First-principles data

BaMn$_2$O$_9$P$_2$ (C2), at 600 K / r²SCAN+U / median phonon MFP for thermal transport 5.3 nm / thermal-conductivity-weighted median phonon group velocity 2.5 km/s / τ$_{median}$ of heat-conducting phonons 2.4 ps
SnZn$_2$GeAs$_4$ (I-4), at 300 K / DFT-r2SCAN / intragranular κ$_{lat}$ along the a axis (grain size 100 nm) 6.4 W m-1 K-1 / intragranular κ$_{lat}$ along the b axis (grain size 100 nm) 6.4 W m-1 K-1 / phonon thermal conductivity in the c direction inside one 100 nm grain 6.0 W m-1 K-1
AuAgBaSiTe$_4$ (C2) / r²SCAN+rVV10 / max. phonon frequency 367 1/cm / maximum ω$_{LO}$(Γ) 364 1/cm / phonon band center 116 1/cm / Debye temperature from the mean phonon frequency 222 K / widest gap in the phonon density of states 153 1/cm / zero-point vibrational energy (ZPVE) 21.5 meV/atom
Na$_4$B$_2$O$_5$ (C2/c), at 300 K / DFT-r2SCAN / lattice contribution to the thermal conductivity 2.1 W m-1 K-1 / lattice contribution to thermal conductivity in the isotopically pure limit 2.1 W m-1 K-1 / lattice thermal conductivity at a crystallite size of 100 nm 1.9 W m-1 K-1 / lattice thermal diffusivity α$_L$ 0.80 mm²/s / volumetric heat capacity at constant volume 2.61 MJ/(m³ K) / anharmonic phonon linewidth as a percentage of phonon frequency (weighted by heat capacity) 4.1
WScN$_3$ (R3c) / DFT-r2SCAN / calculated energy band gap 1.81 eV
SrAl4O7 (Pmn21) / DFT-r2SCAN / main Raman peak position 414 1/cm / % of total integrated Raman intensity in the dominant peak 14 / absolute Raman scattering efficiency of the strongest line 13 ×10⁻⁹ per cm per sr / Raman efficiency summed over all modes 96 ×10⁻⁹ per cm per sr / average ion-clamped dielectric constant 2.67
RbSbS2 (P-1) / r²SCAN+rVV10 and r²SCAN / Fröhlich coupling constant α for electrons 3.60 / electron polaron stabilization energy 82 meV / hole–LO-phonon Fröhlich coupling α$_h$ 6.80 / average energy of the polar longitudinal-optic modes 21 meV
HfScCuSe$_4$ (Imma) / r²SCAN with spin–orbit coupling (remark: The undoped crystal's own electrons and holes change the coefficient by 10 μV/K or more up to 10¹⁹ per cm³ at 300 K, up to 10²⁰ at 600 K and up to 10²⁰ at 900 K, and the second set's often at heavier doping and lower temperature too. Those values, of which some even have their sign reversed, hang on the gap, and on giving electrons and holes the same relaxation time. r2SCAN usually makes a gap too narrow. HSE06 gives these bands a gap of 0.47 eV) / a-axis Seebeck coefficient α$_a$ (undoped, T = 300 K) 28 μV K⁻¹ / a-axis Seebeck coefficient α$_a$ (undoped, T = 600 K) 10 μV K⁻¹ / a-axis Seebeck coefficient α$_a$ (undoped, T = 900 K) -4 μV K⁻¹ / b-axis Seebeck coefficient α$_b$ (undoped, T = 300 K) -58 μV K⁻¹ / b-axis Seebeck coefficient α$_b$ (undoped, T = 600 K) -31 μV K⁻¹ / b-axis Seebeck coefficient α$_b$ (undoped, T = 900 K) -19 μV K⁻¹
MnSe$_2$O$_6$ (P2$_1$/c), at 600 K / r²SCAN+U / median group velocity of heat-carrying phonons along the direction of highest thermal conductivity 2.4 km/s / median lifetime of the phonons responsible for heat conduction along the easiest heat-flow direction 7.5 ps
cinnabar-type HgSe (P3$_2$21) / DFT-r2SCAN / Kurtz–Perry effective second-harmonic generation coefficient d$_{KP}$ 22.5 pm/V / maximum second-order NLO coefficient d for co-polarized fundamental and SH waves 32.6 pm/V / Miller's rule coefficient Δ 0.030 pm/V
Mg$_2$Ge$_2$As$_3$P (C2), at 300 K / DFT-r2SCAN / intragranular κ$_{lat}$ along the a axis (grain size 100 nm) 6.1 W m-1 K-1 / intragranular κ$_{lat}$ along the b axis (grain size 100 nm) 6.0 W m-1 K-1 / phonon thermal conductivity in the c direction inside one 100 nm grain 5.7 W m-1 K-1
UCuO$_4$ (P2$_1$/c), at 300 K / DFT-r2SCAN / median phonon MFP for thermal transport 37 nm / thermal-conductivity-weighted median phonon group velocity 2.5 km/s / τ$_{median}$ of heat-conducting phonons 13 ps